At the DFT (r2SCAN) level, Pb substituting for Zn (PbZn) in ZnCu$_2$SiSe$_4$ (space group Pmn2$_1$) (on 1 of 4 sublattice sites) shows a ΔE$_{sub}$ of 1.09 eV.
At the DFT (PBEsol) level, As substituting for P in La3Rh9P2 (space group P-3m1) (1 in 4) shows a ΔE$_{sub}$ of 1.37 eV.
According to OFR2, Bi substituting for Mn (BiMn) (site 1 of 2) in MgCuMn$_3$O$_8$ (magnesium copper manganese oxide) (space group C2/m) (on 1 of 6 sublattice sites) (remark: doubtful: it includes the strain energy of another functional's geometry) has a ΔE$_{sub}$ of 1.10 eV.
At the rVV10 level, Cd substituting for Al (next to 6 Al, 3 Co, 4 Rh and 1 Ru) in RuRh2Co2Al5 (space group Cm) (1 in 15) (remark: doubtful: it includes the strain energy of another functional's geometry) shows a ΔE$_{sub}$ of 2.61 eV.
According to PET-OMat-S (machine-learned potential), As substituting for Si in Pt5AgSi (space group P4/mmm) (1 in 4) has a ΔE$_{sub}$ of 1.40 eV.
According to PET-OMat-S (machine-learned potential), Ta substituting for Ti in Ti3Pd (space group Pm-3n) (1 in 24) has a ΔE$_{sub}$ of 0.20 eV.
At the DFT (r2SCAN) level, Al substituting for Mg (AlMg) in Mg-Pd-In compound Mg$_4$Pd$_3$In (space group P4/mmm) (on 1 of 16 sublattice sites) shows a ΔE$_{sub}$ of -0.23 eV.
According to DFT (r2SCAN), Au substituting for Ag (AuAg) in Mg-La-Ag compound Mg$_2$La$_3$Ag (space group P4/mmm) (on 1 of 4 sublattice sites) has a ΔE$_{sub}$ of -1.20 eV.
According to r²SCAN+D3(BJ), Sn substituting for Sb (SnSb) in CsRbCd$_2$Sb$_2$ (cesium rubidium cadmium antimonide) (space group P$\bar{3}$m1) (on 1 of 8 sublattice sites) (remark: doubtful: it includes the strain energy of another functional's geometry) has a ΔE$_{sub}$ of 1.24 eV.
According to PET-OMAD-S (machine-learned potential), Ta substituting for Nb (site 1 of 3) in Zr3Nb3C2N4 (space group P4mm) (1 in 12) has a ΔE$_{sub}$ of 0.01 eV.
At the PET-OMAD-S (machine-learned potential) level, Si substituting for Sb (site 3 of 3) in Ga4AlSb5 (space group F222) (1 in 15) shows a ΔE$_{sub}$ of 0.41 eV.
According to MS2, Sb substituting for Se (SbSe) (next to 6 Ge) in Sn$_2$Ge$_5$Se$_2$Te$_5$ (space group Cm) (on 1 of 6 sublattice sites) (remark: doubtful: it includes the strain energy of another functional's geometry) has a ΔE$_{sub}$ of 0.87 eV.